Calculated properties

Q: What does r²SCAN with HSE06 band edges give for the K interstitial in O2Zr in Pca2_1 (remark: a lower state may be missing; the carriers may be the host's own; a further charge may be stable)?
A: The highest stable charge is 1 e and the lowest stable charge is 0.00 e.

Task: estimate the DD-RSH-CAM result for a substitutional Zn impurity at the In site in zinc-blende InSb in F-43m (remark: this method missed its lab check).
Answer: highest stable charge 0.00 e and lowest stable charge -1 e

Task: estimate the HSE result for a substitutional N impurity at the F site in tetragonal F2Mg (remark: a further charge may be stable).
Answer: highest stable charge 3 e and lowest stable charge -2 e

Task: estimate the r²SCAN with HSE06 band edges result for a substitutional Te impurity at the Si site in β-MoSi2 in P6_222 (remark: a further charge may be stable; this method missed its lab check).
Answer: highest stable charge 2 e and lowest stable charge 0.00 e

Q: What does r²SCAN+rVV10 with HSE06 band edges give for a substitutional Pd impurity at the Sn site in tetragonal OSn (remark: a further charge may be stable; this method missed its lab check)?
A: The highest stable charge is -1 e and the lowest stable charge is -2 e.

Q: What does r²SCAN with HSE06 band edges give for a substitutional Li impurity at the Sr site in cubic O3SrTi (remark: this method missed its lab check)?
A: The highest stable charge is 1 e and the lowest stable charge is -1 e.

Task: estimate the DD-RSH-CAM result for K on C's site in 4H-SiC in P63mc (on the 2b site with 4 Si neighbours at a mean 1.88 Å) (remark: a lower state may be missing).
Answer: highest stable charge 5 e

Q: What does r²SCAN with HSE06 band edges give for a substitutional Pb impurity at the La site in A-La2O3 (remark: this method missed its lab check)?
A: The highest stable charge is 1 e and the lowest stable charge is -1 e.

Task: estimate the DD-RSH-CAM result for a substitutional Ru impurity at the Ti site in ordered PbZr0.5Ti0.5O3 in R3m (remark: a charge may not be stable).
Answer: highest stable charge 3 e

Task: estimate the HSE result for a substitutional Ge impurity at the S site in molybdenite (MoS2) in P6_3/mmc.
Answer: highest stable charge 0.00 e and lowest stable charge -2 e

Q: What does HSE give for interstitial Cl in 2H-WSe2 in P63/mmc (remark: a lower state may be missing; a further charge may be stable; this method missed its lab check)?
A: The highest stable charge is 1 e and the lowest stable charge is -1 e.

Task: estimate the HSE result for Sn on Te's site in trigonal Te in P3121 (remark: a further charge may be stable; this method missed its lab check).
Answer: highest stable charge 0.00 e and lowest stable charge -2 e